Calculated properties

Calculations on Co5Ga6 [Immm] (under uniaxial strain of +1% in the [100] direction) with PBEsol yield a D(E) averaged from about 0.4 eV below to about 0.4 eV above E_F of 0.544 states/eV per atom, an E_strained − E_unstrained of 0.877 meV per atom and a uniaxial normal stress (compression negative) of 2.379 GPa.

Calculations on Ni9Al2Si [P4/mmm] (at 1.5 GPa) with TM yield a D(E) averaged from about 0.4 eV below to about 0.4 eV above E_F of 0.906 states/eV per atom.

Calculations on TaSi6CGe6 [Cm] with GFN1-xTB (tight binding) yield a D(E) averaged from about 0.4 eV below to about 0.4 eV above E_F of 0.513 states/eV per atom.

Calculations on RhNiPt2Al4 [Imm2] (on the lattice of RhNiCu2Al4) with HSE06 yield a D(E) averaged from about 0.4 eV below to about 0.4 eV above E_F of 0.304 states/eV per atom.

Calculations on Fe2Ni9Cu [P4/mmm] with r²SCAN yield a D(E) averaged from about 0.4 eV below to about 0.4 eV above E_F of 0.728 states/eV per atom, a near-E_F spin polarization of -57.26 % and a maximum atom-resolved spin moment of 3.113 Bohr magnetons.

Calculations on Ti7Mo6 [R-3m] with OFR2 yield a D(E) averaged from about 0.4 eV below to about 0.4 eV above E_F of 1.096 states/eV per atom.

Calculations on Au8Ba2Bi3Sb [Pm] with PBEsol yield a D(E) averaged from about 0.4 eV below to about 0.4 eV above E_F of 0.314 states/eV per atom.

Calculations on Mg4Zr4CuPd7 [Cm] with r²SCAN yield a D(E) averaged from about 0.4 eV below to about 0.4 eV above E_F of 0.617 states/eV per atom.

Calculations on La2MnPt3As4 [P-4m2] (AFM, alternating (100) planes) with PBEsol yield a D(E) averaged from about 0.4 eV below to about 0.4 eV above E_F of 0.466 states/eV per atom, a maximum atom-resolved spin moment of 3.313 Bohr magnetons and an E − E_FM (FM-initialized reference) of -23.47 meV per Mn atom.

Calculations on NbPt3 [P21/m] (at 5 GPa) with r²SCAN yield a D(E) averaged from about 0.4 eV below to about 0.4 eV above E_F of 0.467 states/eV per atom.

Calculations on HfTiGa4Al6 [I-42m] with HSE06 yield a D(E) averaged from about 0.4 eV below to about 0.4 eV above E_F of 0.311 states/eV per atom.

Calculations on Hf5CrN6 [C2/m] with r²SCAN (remark: not the ground state; doubtful: the run may have ended in a false, metastable or unconverged electronic or spin state) yield a D(E) averaged from about 0.4 eV below to about 0.4 eV above E_F of 0.491 states/eV per atom and a maximum atom-resolved spin moment of 0.000 Bohr magnetons.

With HSE12s, we obtain for InAl5N5Sb [P3m1] a D(E) averaged from about 0.4 eV below to about 0.4 eV above E_F of 0.074 states/eV per atom.

Calculations on BaSrZrTaO6 [P4/nmm] (strained +1.5% in shear between [001] and [110]) with r²SCAN yield a D(E) averaged from about 0.4 eV below to about 0.4 eV above E_F of 0.197 states/eV per atom, an E_strained − E_unstrained of 0.716 meV per atom and a τ of 1.073 GPa.

With MVS, we obtain for Ti4InP3 [P6_3/mmc] a D(E) averaged from about 0.4 eV below to about 0.4 eV above E_F of 0.500 states/eV per atom.

With SOGGA11, we obtain for Hf3VS2Se6 [P3m1] a D(E) averaged from about 0.4 eV below to about 0.4 eV above E_F of 0.280 states/eV per atom, a near-E_F spin polarization of 70.16 % and a maximum atom-resolved spin moment of 1.135 Bohr magnetons.

Calculations on HfMo3Se2Te6 [P3m1] with LDA yield a D(E) averaged from about 0.4 eV below to about 0.4 eV above E_F of 0.248 states/eV per atom.

Calculations on Ag2NiSnS4 [I-4] with mBEEF yield a D(E) averaged from about 0.4 eV below to about 0.4 eV above E_F of 0.364 states/eV per atom and a maximum atom-resolved spin moment of 1.133 Bohr magnetons.

With r²SCAN, we obtain for TiWS2Se2 [P-3m1] a D(E) averaged from about 0.4 eV below to about 0.4 eV above E_F of 0.248 states/eV per atom.

With PBEsol, we obtain for La4Ge2SSe [P2/m] a D(E) averaged from about 0.4 eV below to about 0.4 eV above E_F of 0.472 states/eV per atom.

Calculations on TaCoSi [Pnma] with PBEsol yield a D(E) averaged from about 0.4 eV below to about 0.4 eV above E_F of 0.463 states/eV per atom.

Calculations on BaSrGa2 [C2] with PBEsol yield a D(E) averaged from about 0.4 eV below to about 0.4 eV above E_F of 0.766 states/eV per atom and an E − E(Cmcm ordering) of 2.588 meV per atom.

With PBEsol, we obtain for HfZrB [P2/m] (under biaxial strain of -0.8% in the (001) plane) a D(E) averaged from about 0.4 eV below to about 0.4 eV above E_F of 0.622 states/eV per atom, an E_strained − E_unstrained of 2.206 meV per atom and an average in-plane stress (σ_xx + σ_yy)/2 (tensile > 0) of -2.576 GPa.

With r2SCAN+rVV10, we obtain for CTe2 [Pa-3] a D(E) averaged from about 0.4 eV below to about 0.4 eV above E_F of 0.473 states/eV per atom and an energy relative to the Ibam phase of 407.8 meV per atom.